DFT results

Formula; System; Method; Remark; ¹¹⁹Sn isotropic hyperfine parameter [MHz]; Anisotropic part (A∥ − a)/2 of the ¹¹⁹Sn hyperfine interaction [MHz]
rutile SnO2; N at the O position, charge 0, spin 1/2, about C2v symmetry, nucleus: Sn with 5 O at 2.05 to 2.08 Å and 1 N at 2.11 Å, 2.11 Å from the atom with the most spin, mean of 2 alike; HSE06 hybrid DFT; the isotropic part lacks core polarization; 350; 10.1